- Zn at the Σ11 (113)[1-10] symmetric tilt grain boundary in bcc Mo, one solute atom per 0.99 nm²: r²SCAN (remark: only its sign was checked against measurements) ΔW_sep per solute atom (Rice-Wang), solute at the most stable site of either fracture surface, negative for embrittlement -0.88 eV, W_sep(segregated) − W_sep(clean), solute at the lowest-energy site on either fracture surface -0.14 J/m2
- ordered Hf0.5Zr0.5O2 (Pc), Sc(Hf)-W(Hf) complex, an ordered alloy, in its lowest form at each charge: DD-r²SCAN (remark: the supercell may bias an open shell's anisotropy; not checked against measurements) lowest eigenvalue of the elastic dipole tensor in charge state 0 (positive for lattice expansion) -7.5 eV, second-largest principal component of the elastic dipole tensor for charge state 0 (positive if the defect expands the lattice) -5.3 eV, largest principal value of the elastic dipole tensor in charge state 0 (positive for lattice expansion) -3.8 eV
- 2H-tungsten disulphide, C(S)-V(W) complex, 2H polytype, at the measured lattice, charge -2, C1 symmetry, local vibrational mode: the 2nd highest of 4: r²SCAN harmonic isotope shift ν(¹³C) − ν(¹²C) for substitution of the defect C atom -23.8 1/cm
- hafnium dioxide (Pca2_1), Ta(Hf) defect, charge -1, spin 1, about C1 symmetry, nucleus: O with 3 Hf at 2.14 to 2.20 Å and 1 Ta at 2.17 Å, 2.17 Å from the atom with the most spin: r²SCAN on HSE06 geometries (remark: the electron may be partly the host's own; in a test radical the isotropic part was over 25% off the all-electron value) isotropic hyperfine parameter a for ¹⁷O -1.59 MHz, A_dip(¹⁷O) (A∥ = A_iso + 2A_dip) 1.18 MHz
- ZrSi2 (Cmcm), interstitial N next to a vacancy of Zr: GGA-PBEsol (remark: not checked against measurements) formation energy relative to the most stable N site in the extreme Zr-rich limit, where a native defect has zero formation energy 3.10 eV, formation energy relative to the most stable N site in the extreme Si-rich limit, where a native defect has zero formation energy 0.00 eV, formation energy above that of the most favorable N site, for chemical potentials at the middle of their allowed range 0.49 eV
- gaseous TeOF2, name: difluorooxotellurium: binary-encounter-Bethe (BEB) theory on Hartree-Fock orbitals with an ωB97M-V threshold (remark: this method missed its lab check) peak total electron-impact ionisation cross-section 6.69 Å²
- bond scission in adsorbed Si2Cl6 yielding SiCl2SiCl3* + Cl* on the Ni/Si termination of NiSi(010) (Miller indices for b < a < c): optB88-vdW//rev-vdW-DF2 (remark: the same calculation in rev-vdW-DF2 missed its lab check; DFT didn't follow the whole path) forward activation barrier from the adsorbed reactant 0.35 eV, apparent activation barrier, referenced to the gas-phase reactant -0.36 eV
- dissociation of adsorbed Ta(N(CH3)2)4(NH2) into adsorbed Ta(N(CH3)2)3(NH2) and adsorbed N(CH3)2 on N-terminated ε-TaN(10-11): r²SCAN+rVV10//rev-vdW-DF2 (remark: this method puts whole depositions too far uphill) reaction energy relative to isolated adsorbed species, without coadsorbate interactions -2.41 eV